La3FeO6 [Cmc21] by r²SCAN+U -> bulk modulus B 123 GPa
triclinic InAsO$_{4}$·H$_{2}$O [P-1, triclinic] by r2SCAN meta-GGA -> formation energy per atom -1.4 eV/atom
orthorhombic V$_{3}$MgO$_{7}$ [Pnma, orthorhombic] by r²SCAN+U -> theoretical density 3.65 g/cm^3, formation energy ΔE$_{cp}$ relative to the most competing phases 30 meV per atom
orthorhombic Bi$_{5}$Pd$_{6}$Ca$_{3}$ [Immm, orthorhombic], (012)-oriented surface by r2SCAN meta-GGA -> work function 3.9 eV
double perovskite OsCuBa$_{2}$O$_{6}$, (213)-oriented surface by r2SCAN meta-GGA -> surface formation energy 0.7 J/m²
orthorhombic Ge$_{3}$Se$_{4}$ [P2$_{1}$2$_{1}$2$_{1}$, orthorhombic] by r²SCAN+rVV10 -> average volume per atom 27 Å^3/atom
CaB2C2 [I4/mcm] by diffusion Monte Carlo on cohesion (with LDA's fixed nodes, against r²SCAN) -> diffusion Monte Carlo correction to the cohesive energy -0.14 eV/atom
orthorhombic Ni$_{5}$Si [Cmmm, orthorhombic] by r²SCAN+rVV10 -> shear modulus of elasticity 102 GPa, modulus of elasticity in tension 268 GPa